compound & case & theory & remark & C_Q (e²qQ/h) of ¹⁷O [MHz] & EFG asymmetry parameter η \\
\hline
low-density amorphous InGaZnO₄ (5.24 g/cm³) & O atom (bonded to 2 In and 2 Ga; 2.88 Å from the defect) at an O vacancy (charge 0; the missing O was bonded to 2 In and 2 Zn; nearest metals In at 1.5 Å, Zn at 2.3 Å, In at 2.3 Å, Zn at 3.3 Å and Ga at 3.4 Å) & r2SCAN & such values missed their lab check; a learned potential made the glass & 2.90 & 0.89 \\